{"formula": "monoclinic hafnium dioxide", "sg": "P21/c", "case": "nitrogen-hydrogen pair (N(O)–H(i)), lowest-energy configuration for each charge state", "xc": "HSE06", "remark": "the pair may not be bound; not checked against measurements", "hydrostatic strain-induced shift in formation energy for charge state q = -2 at ΔV/V = -1.5%, with E_F at the valence band maximum [meV]": 137, "hydrostatic strain-induced shift in formation energy for charge state q = -2 at ΔV/V = +1.5%, with E_F at the valence band maximum [meV]": -91, "ΔE_form (+2% biaxial strain, (001) plane, q = -2, E_F at VBM) [meV]": -266, "ΔE^f (q = -2, E_F = E_v, σ ∥ [100], ε = -1%) [meV]": 139, "ΔE^f (q = -2, E_F = E_v, σ ∥ [100], ε = +1%) [meV]": -132}